First-principles data

| Compound | Symmetry | Case | Theory | Result |
|---|---|---|---|---|
| orthorhombic vanadium niobium oxide VNbO<sub>4</sub> | Cmmm | +2.4% uniaxial deformation along [100] | PBEsol | first-shell Nb bond distance (max.) 2.030 Å; average transverse strain -0.445 % |
| orthorhombic NbRuCo<sub>2</sub> intermetallic | Pmm2 | +0.5% uniaxial deformation along [100] | PBEsol | first-shell Nb bond distance (max.) 2.671 Å; average transverse strain -0.178 % |
| orthorhombic ordered LiTa<sub>0.5</sub>Nb<sub>0.5</sub>O<sub>3</sub> | Amm2 | at 5 gigapascals | PBEsol | first-shell Nb bond distance (max.) 1.964 Å; volume strain ε<sub>V</sub> -6.166 % |
| orthorhombic AsNbO<sub>4</sub> | Pna2<sub>1</sub> | - | PBEsol | first-shell Nb bond distance (max.) 2.199 Å |